Simulation summary

PBEsol run on (10-10)-oriented NiPd₂Sb₆ surface (P-31m), film 22.9 angstroms in thickness finished: density of states N(E) averaged over approximately EF ± 0.2 eV = 0.499 states/eV per atom
HSE06 run on ordered Al₀.₂₅In₀.₅Ga₀.₂₅N (I-4) (remark: doubtful: it includes the strain energy of another functional's geometry) finished: mixing energy relative to In₃GaN₄ and Al₃GaN₄ in the I-42m structure = 7.283 meV atom⁻¹
r2SCAN run on (11-20)-oriented CoCu₂Ni surface (R3m), film 3.7 angstroms in thickness finished: surface energy = 2.16 J/m²
r2SCAN run on rocksaline MgMoN₂, iron-for-molybdenum substitution, site fraction 1/8 (remark: doubtful: the moment doesn't fit the electron count, so bands are partly filled on this k-mesh) finished: cell spin magnetic moment = 2.12 μB, highest spin magnetic moment among all atomic sites = 3.172 μB
PET-OMat-S (machine-learned potential) run on FeIr₆Mo (P4/mmm), tungsten-for-molybdenum substitution, site fraction 1/4 (remark: not the ground state) finished: ΔE_sub = -0.06 eV
PET-MAD-S 1.6 (machine-learned potential) run on chalcopyrite CuAlSe2 (I-42d), As substituting for Cu, 1 in 10 finished: ΔE_sub = 2.70 eV
r²SCAN+SOC run on TiV2Mo (Fm-3m), (110) surface, 8.6 Å film finished: calculated band gap Eg = 0.00 eV
PET-OMat-S+D3(BJ) (machine-learned potential) run on BaBrI (P-62m) finished: V/N = 36.8 Å³/atom
AM05 run on Br₄K₂Te (I4/mmm) finished: V/N = 37.9 Å³/atom
HSE06 run on (1 1 0)-oriented MoTaW₂ surface (P4mm), film 9.0 angstroms in thickness finished: calculated band gap Eg = 0.00 eV
LDA run on (0 0 1)-oriented Ag₂IrZn₈ surface (Immm), film 11.3 angstroms in thickness (remark: doubtful: it includes the strain energy of another functional's geometry) finished: surface energy = 1.59 J/m²
r2SCAN run on Ni₂Rh₇ (P-31m), iron-for-nickel substitution, site fraction 1/6 finished: ΔE_sub = -0.51 eV
PET-MAD-S 1.6+D3(BJ) (machine-learned potential) run on Ge₅Si₂Sn₅ (P3m1), lead-for-germanium substitution (site 1 of 5), site fraction 1/15 finished: ΔE_sub = 0.59 eV
HSE06 run on FeLa₂LiO₆ (R-3), radium-for-lanthanum substitution, site fraction 1/8 (remark: not the ground state) finished: calculated widest band gap in the vicinity of the Fermi level = 1.991 eV, calculated highest occupied to lowest unoccupied eigenvalue gap = 0.055 eV, cell spin magnetic moment = 13 μB, highest spin magnetic moment among all atomic sites = 2.759 μB
r²SCAN+rVV10 run on ZrCoZn4 (Pmma), neutral Co vacancy, 24-atom cell finished: density of states N(E) averaged over approximately EF ± 0.4 eV = 0.499 states/eV per atom
PET-OMAD-S (machine-learned potential) run on PdRh₄V₅ (P4/mmm) finished: bulk modulus B0 = 229 GPa
PET-MAD-S 1.6+D3(BJ) (machine-learned potential) run on ordered Sn₀.₈Ge₀.₂S₀.₈Se₁.₂ (Cm), 2D sheet, 2 monolayers finished: cleavage energy Ecl = 0.33 J/m²
LDA run on MAX-phase CGaV₂, lead-for-gallium substitution, site fraction 1/8 (remark: doubtful: it includes the strain energy of another functional's geometry) finished: ΔE_sub = 1.64 eV
r2SCAN run on (1 1 0)-oriented Pt₄Rh₄V surface (I4/mmm), film 11.5 angstroms in thickness finished: density of states N(E) averaged over approximately EF ± 0.2 eV = 0.970 states/eV per atom
HSE06 run on Sc2Ru4GaAl (P4/mmm), neutral Ru-on-Sc antisite (site 1 of 2), 32-atom cell, from the pure elements (remark: doubtful: it includes the strain energy of another functional's geometry) finished: defect formation enthalpy ΔHf = 1.74 eV
HSE06 run on ordered Ba₀.₅Sr₀.₅Sn₂O₃ (Amm2) finished: Sr–neighbour distance averaged over the 5 closest atoms = 2.554 Å
PBEsol run on (1 1 0)-oriented Au₂CaCuIn₃Y₂ surface (Amm2), film 5.4 angstroms in thickness (remark: doubtful) finished: density of states N(E) averaged over approximately EF ± 0.2 eV = 0.756 states/eV per atom
PBEsol run on F₅Rb₂Ti (P4/mmm), tin-for-titanium substitution, site fraction 1/4 finished: ΔE_sub = 3.62 eV
r2SCAN run on Ag₂In (P-6m2), zinc-for-indium substitution (site 1 of 3), site fraction 1/16 finished: ΔE_sub = -0.07 eV